* α-cristobalite SiO2(101) with 4.9 Q³ silanols/nm², surface O atom (bonded to H and Si, and to Al of the adsorbate; level with the adsorbate-free surface's top heavy atom) beside the adsorbed product of the step O-AlMe(OiPr)* → O-AlHMe* + Me2C=O (earlier: AlMe2(OiPr) monomer binds at O-H and loses Me as CH4), surface coverage 0.61 nm⁻²: r2SCAN ΔSCF on r2SCAN+rVV10 geometries (remark: its lab check passed, but had no case like this; the product may have lower forms) binding energy Eb of the oxygen 1s level with respect to the vacuum level of the surface without adsorbates (calibrated to one measured line) 540.03 eV, O 1s relative binding energy (substrate line set to zero) 2.05 eV, O 1s BE shift from the substrate line (initial-state part only) 1.69 eV, final-state term of ΔEB(O 1s) relative to the substrate peak 0.36 eV
* hydroxylated monoclinic HfO2(-111) surface (2.3 terminal OH/nm², 2.3 bridging OH/nm²), O atom (in C6H14O2Ti; bonded to C and Ti, and to Hf of the surface) of the adsorbed product of the step O-H* + O-Ti(OiPr)3* → (O)2Ti(OiPr)2* + iPrOH (earlier: Ti(OiPr)4 binds at O-H and loses OiPr as iPrOH), surface coverage 0.76 nm⁻²: PBEsol ΔSCF on r2SCAN+rVV10 geometries (remark: its lab check passed, but had no case like this; the product may have lower forms) binding energy Eb of the oxygen 1s level with respect to the vacuum level of the surface without adsorbates (calibrated to one measured line) 536.03 eV, O 1s relative binding energy (substrate line set to zero) 0.68 eV
* clean monoclinic ZrO2(-111) surface, O atom (bonded to C and Si, and to Zr of the surface; one of 3 alike) of intact adsorbed Si(OEt)4, surface coverage 0.75 nm⁻²: PBEsol ΔSCF on r2SCAN+rVV10 geometries (remark: its lab check passed, but had no case like this) binding energy Eb of the oxygen 1s level with respect to the vacuum level of the surface without adsorbates (calibrated to one measured line) 537.65 eV, O 1s relative binding energy (substrate line set to zero) 2.31 eV
* hydroxylated h-La2O3(0001) with 10.0 OH nm⁻², surface O atom (bonded to O and 5 La; 3.4 Å below the adsorbate-free surface's top heavy atom) beside reacted Cl2 (split into 2 × Cl (on La)), surface coverage 0.83 nm⁻²: PBEsol ΔSCF on r2SCAN+rVV10 geometries (remark: its lab check passed, but had no case like this; one of several forms of this termination; the surface is metastable, as it has a lower form; other products may be lower; a little less sure, as it converged slowly) binding energy Eb of the oxygen 1s level with respect to the vacuum level of the surface without adsorbates (calibrated to one measured line) 535.15 eV
* Al2O3(0001) (α phase, clean surface), surface O atom (bonded to 3 Al, and to W of the adsorbate; 0.2 Å below the adsorbate-free surface's top heavy atom; one of 2 alike) beside the adsorbed product of the step WF5* → WF4* + F* (earlier: WF6 dissociates at its bond to F), surface coverage 0.73 nm⁻²: r2SCAN ΔSCF on r2SCAN+rVV10 geometries (remark: its lab check passed, but had no case like this; the product may have lower forms) binding energy Eb of the oxygen 1s level with respect to the vacuum level of the surface without adsorbates (calibrated to one measured line) 537.06 eV, O 1s relative binding energy (substrate line set to zero) 1.73 eV, O 1s BE shift from the substrate line (initial-state part only) 1.77 eV, final-state term of ΔEB(O 1s) relative to the substrate peak -0.04 eV
* bare anatase TiO2(101), surface O atom (bonded to 3 Ti, and to Si of the adsorbate; 0.3 Å below the adsorbate-free surface's top heavy atom) beside intact adsorbed SiF4, coverage 0.86 per nm²: HSE06 ΔSCF on r2SCAN+rVV10 geometries (remark: its lab check passed, but had no case like this; at best metastable, as a reacted form is lower) binding energy Eb of the oxygen 1s level with respect to the vacuum level of the surface without adsorbates (calibrated to one measured line) 537.25 eV, O 1s relative binding energy (substrate line set to zero) 1.61 eV
* hydroxylated wurtzite ZnO(0001), with 5.6 bridging OH per nm², O atom (in C3H10NOSn; bonded to H and Sn, and to Zn of the surface) of the adsorbed product of the step O-SnMe(NMe2)2* + H2O → O-SnMe(NMe2)(OH)* + HNMe2 (earlier: SnMe(NMe2)3 binds at O-H and loses NMe2 as HNMe2), coverage 0.92 per nm²: PBEsol ΔSCF on r2SCAN+rVV10 geometries (remark: its lab check passed, but had no case like this; the slab has an unscreened polarization field; the slab's own field lowers the top's lines by roughly 0.2 eV against the substrate's; the product may have lower forms) binding energy Eb of the oxygen 1s level with respect to the vacuum level of the surface without adsorbates (calibrated to one measured line) 534.67 eV, O 1s relative binding energy (substrate line set to zero) 1.14 eV